DFT results

Formula  System  Theory  Remark  Result
a shorted capacitor of tetragonal (P4mm) KNbO3 (001) between Fe(001) electrodes  17 cation planes thick, ending in KO, bcc Fe strained to fit the film, abrupt single-domain model  r²SCAN+rVV10  not checked against measurements; carriers spilled into the film in r2SCAN+rVV10, so barriers and fields reflect a pinned band edge, not the interface  out-of-plane zero-field polarization of the structure in the film's middle 23.6 μC/cm²
a shorted capacitor of wurtzite Al0.67Sc0.33N (0001) between Ti-ended TiN(111) electrodes  8 cation planes thick, ordered alloy with zigzag chains of the rarer cation, rock-salt TiN strained to fit the film, abrupt single-domain model, with 1 N removed and 1 O added for each outermost cation at its top interface, polarized toward the top interface  r²SCAN+rVV10  not checked against measurements; the electrode is strained by up to 5.6%; a band edge is near the Fermi level in r2SCAN+rVV10, so carriers may spill into the film  out-of-plane zero-field polarization of the structure in the film's middle (counted from the layered hexagonal structure) 102.7 μC/cm²; electric displacement field in the film's middle 101.5 μC/cm²